DFT results

* H at the Σ5 (210)[001] symmetric tilt boundary in body-centred cubic Mo, interstitially segregated, 1.13 solute atoms per square nanometre: r2SCAN + Landauer transport (remark: this method missed its lab check on pure metals' clean boundaries; may not be converged) change in specific resistance relative to the clean grain boundary 0.012 fΩ m², ASR (area-specific resistance) 0.957 fΩ m², average probability of electron reflection 53.7 %, Landauer conductance per unit area 0.5610 ×10¹⁵ S/m²
* Si on Hf's site in a stack of amorphous HfO2 between TiN(001) electrodes with 5.2 more O per nm², 3.1 Å from the electrode's outer plane at interface 1, in the amorphous HfO2, at a site bonded to 1 N + 7 O, 8.6×10¹³ per cm²: GGA-PBEsol (remark: one site in one model; the defect moves or rebonds away from this site; only its sign was checked against measurements) Δφ_bn (positive if EWF rises) -0.13 eV
* amorphous In-Zn oxide (In:Zn = 1:3), O atom (bonded to 2 In and 2 Zn; 3.72 Å from the defect) at interstitial H (charge -1; as a hydroxyl; nearest metals Zn at 2.3 Å, Zn at 2.3 Å, Zn at 2.4 Å, Zn at 2.5 Å and Zn at 2.7 Å): HSE06 on r2SCAN geometries (remark: such values missed their lab check; a learned potential made the glass; it may ionize in a larger cell; metals trap two of the electrons, and in HSE06 such forms are almost never as stable as charge +1; includes a lasting rearrangement of the glass) C_Q (e²qQ/h) of ¹⁷O -3.64 MHz
* amorphous Ga-Zn mixed oxide with a molar Ga-to-Zn ratio of 2:1, O atom (neighbours Ga at 1.87 Å (which has 4 O), Zn at 1.97 Å (2 O), Zn at 1.99 Å (4 O), Zn at 2.17 Å (4 O); 2.87 Å from the defect) at an O vacancy (charge +1; the missing O was bonded to 1 Ga and 2 Zn; nearest metals Zn at 1.5 Å, Ga at 2.0 Å, Zn at 2.8 Å, Ga at 3.0 Å and Zn at 3.1 Å): LAK on r2SCAN geometries (remark: not checked against measurements; a learned potential made the glass; this form is never the stable one in HSE06) isotropic component of the ¹⁷O hyperfine tensor -67.5 MHz, principal ¹⁷O hyperfine coupling constant of smallest magnitude -56.7 MHz, principal value of A(¹⁷O) with the second-largest magnitude -56.8 MHz, principal ¹⁷O HFCC (largest in magnitude) -88.8 MHz
* thermal NiSi ALD on Ni/Si-terminated NiSi(111) using Ni(iPr-dad)2/SiH3N(CH3)2 cycles, doses: 10 Pa for 2 s then 100 Pa for 10 s, with 5 s purges, iPr-dad: 1,4-diisopropyl-1,4-diazabutadiene: a mean-field microkinetic model on r2SCAN+rVV10//rev-vdW-DF2 (worse than guessing on published processes) (remark: this model missed its lab check; growth from the precursor alone may be false; the model has no sink for the precursor's carbon, so any that stays limits growth; no growth of NiSi, with solid Si3N4 favoured; that may be false, as this functional puts deposition too far uphill) net GPC (Ni, 200 °C) 0.00 atoms/nm², net GPC (Si, 200 °C) 0.00 atoms/nm², net GPC (Ni, 300 °C) 0.00 atoms/nm², net GPC (Si, 300 °C) 0.00 atoms/nm²
* β-ZrF4(-111), reaction Zr* + 4 F* + 4 CH4(g) → Zr vacancy + Zr(CH3)4(g) + 4 HF(g) at a top Zr atom (originally bonded to 6 F), 1.80 nm² cell: rev-vdW-DF2//r2SCAN+rVV10 (remark: r2SCAN+rVV10 missed its lab check on which materials etch) overall ΔE per removed atom 11.84 eV
* CH2CHCHCH2-covered Ru(0001), 1.02 nm² surface supercell: rev-vdW-DF2 (remark: a forced packing, past saturation) adsorption energy per adsorbate averaged over the adlayer, 4.9 per square nanometre, negative if bound -1.12 eV
* silicon (001) (clean, 2x1 reconstruction), band of the Sb-H stretch of SbH2 bonded to Si (the higher in wavenumber of 2 such; one mode per cell) at the reacting site after the step SbH3(g) → SbH2* + H* (at the two atoms of one dimer (bare Si and bare Si)), 2.4 nm² supercell: rev-vdW-DF2 (remark: the product may have lower forms) vibrational frequency in the harmonic approximation 1823 1/cm